Formula & System & Functional & Remark & Isotropic part of the nitrogen-14 hyperfine tensor [MHz] & ¹⁴N anisotropic hyperfine constant b (A∥ = a + 2b) [MHz] & C_Q(¹⁴N) [MHz] & ∫(ρ↑ − ρ↓) dV over the atom's Voronoi cell [electrons] \\
\hline
AlN & Ni-for-Al substitution, charge +1, spin 1, about C3v symmetry, nucleus: N with 1 Ni at 1.89 Å and 3 Al at 1.90 to 1.94 Å, 1.89 Å from the atom with the most spin, mean of 3 alike & PBEsol on HSE06 geometries & may be spin-contaminated & 8.55 & 4.15 & 1.77 & 0.231 \\